Formula  System  Theory  Remark  Thermochemical reaction threshold ΔE(0 K) [eV]
the gas-phase dissociative ionization e⁻ + Mo(C2Me2)(CO)5 → Mo(C2Me2)(CO)4⁺ + CO + 2 e⁻  C2Me2: 2-butyne  ωB97M-V//ωB97X-D3(BJ)  not checked against measurements; far from the other functionals  7.92
gas-phase dissociative electron attachment e⁻ + Hf(SiCl3)(NMe2)3 → Hf(NMe2)3⁻ + SiCl3  -  r²SCAN-D4//ωB97X-D3(BJ)  not checked against measurements  3.25
gas-phase dissociative ionization e⁻ + PMe2Ph → PMePh⁺ + CH3 + 2 e⁻  -  CCSD(T)//ωB97X-D3(BJ)  not checked against measurements  10.18
the gas-phase dissociative ionization e⁻ + CF3CHFCF3 → CF3CHCF3⁺ (rearranged) + F + 2 e⁻  parent molecule: 1,1,1,2,3,3,3-heptafluoropropane  CCSD(T)//ωB97X-D3(BJ)  -  14.05
gas-phase dissociative electron attachment e⁻ + BMe2(CH2Ph) → BMe(CH2Ph) + CH3⁻  -  ωB97M-V//ωB97X-D3(BJ)  not checked against measurements  4.47
gas-phase dissociative electron attachment e⁻ + Ti(NMe2)3(OSiH3) → Ti(NMe2)3⁻ + SiH3O  -  ωB97M-V//ωB97X-D3(BJ)  not checked against measurements; a ground state's spin is unsure  5.20
gas-phase dissociative ionization e⁻ + Al(EtCp)Me → AlMe⁺ + EtCp + 2 e⁻  -  CCSD(T)//ωB97X-D3(BJ)  not checked against measurements  9.78
gas-phase dissociative ionization e⁻ + Zr(vinyl)4 → Zr(vinyl)3 + C2H3⁺ + 2 e⁻  -  CCSD(T)//ωB97X-D3(BJ)  not checked against measurements  11.89
gas-phase dissociative ionization e⁻ + BCl2(dmae) → BCl2⁺ + dmae + 2 e⁻  dmae: 2-dimethylaminoethoxo  CCSD(T)//ωB97X-D3(BJ)  not checked against measurements  13.86
gas-phase ion-pair formation e⁻ + TeMe(NiPr2) → Te(NiPr2)⁺ + CH3⁻ + e⁻  -  r²SCAN-D4//ωB97X-D3(BJ)  not checked against measurements; a ground state's spin is unsure  8.96
gas-phase EI fragmentation pathway SnCl₃(NSi₂H₆) + e⁻ → [SnCl₃]⁺ + NSi₂H₆ + 2e⁻  -  CCSD(T)//ωB97X-D3(BJ)  not checked against measurements  12.15
the gas-phase dissociative electron attachment e⁻ + Ti(NHMe)(NMe2)3 → Ti(NMe2)3⁻ + NHMe  -  ωB97M-V//ωB97X-D3(BJ)  not checked against measurements; a ground state's spin is unsure  3.42
gas-phase ion-pair formation e⁻ + IrCp(vtms)(CO) → Ir(vtms)(CO)⁺ (rearranged) + Cp⁻ + e⁻  vtms: vinyltrimethylsilane  PBE0-D3(BJ)//ωB97X-D3(BJ)  not checked against measurements  8.91
gas-phase dissociative electron attachment e⁻ + TeH(NHtBu) → Te(NHtBu) + H⁻  -  PBE0-D3(BJ)//ωB97X-D3(BJ)  not checked against measurements  1.87
the gas-phase ion-pair formation e⁻ + In(SiCl3)Cl2 → InCl2⁻ + SiCl3⁺ + e⁻  -  CCSD(T)//ωB97X-D3(BJ)  not checked against measurements  7.03
gas-phase ion-pair formation e⁻ + GeH3(OtBu) → GeH3⁻ + OtBu⁺ (rearranged) + e⁻  -  CCSD(T)//ωB97X-D3(BJ)  not checked against measurements  8.15
gas-phase dissociative electron attachment e⁻ + Co(CO)(NO)(NMe3) → Co(NO)(NMe3)⁻ (as loosely held pieces) + CO  -  PBE0-D3(BJ)//ωB97X-D3(BJ)  not checked against measurements  1.67
gas-phase dipolar dissociation e⁻ + Sb(CF₃)₂ → Sb(CF₃)⁻ + CF₃⁺ + e⁻  -  CCSD(T)//ωB97X-D3(BJ)  not checked against measurements  9.33
gas-phase dissociative ionization e⁻ + AsH2(hmds) → AsH(hmds)⁺ + H + 2 e⁻  hmds: bis(trimethylsilyl)amido  PBE0-D3(BJ)//ωB97X-D3(BJ)  not checked against measurements  9.40
the gas-phase dissociative electron attachment e⁻ + Ni(OH)(iPr-amd) → Ni(OH)⁻ + iPr-amd  iPr-amd: N,N'-diisopropylacetamidinato  PBE0-D3(BJ)//ωB97X-D3(BJ)  not checked against measurements; a ground state's spin is unsure  2.67
the gas-phase dissociative ionization e⁻ + Ge(hmds)(OH) → Ge(OH) + hmds⁺ (rearranged) + 2 e⁻  hmds: bis(trimethylsilyl)amido  ωB97M-V//ωB97X-D3(BJ)  not checked against measurements  9.47
the gas-phase dissociative ionization e⁻ + PH2(hmds) → PH2 + hmds⁺ (rearranged) + 2 e⁻  hmds: bis(trimethylsilyl)amido  ωB97M-V//ωB97X-D3(BJ)  not checked against measurements  9.00
the gas-phase ion-pair formation e⁻ + GaMe(OtBu) → GaMe⁺ + OtBu⁻ + e⁻  -  CCSD(T)//ωB97X-D3(BJ)  not checked against measurements  8.47
gas-phase dissociative electron attachment e⁻ + InCl2(hmds) → InCl(hmds) + Cl⁻  hmds: bis(trimethylsilyl)amido  ωB97M-V//ωB97X-D3(BJ)  not checked against measurements  0.32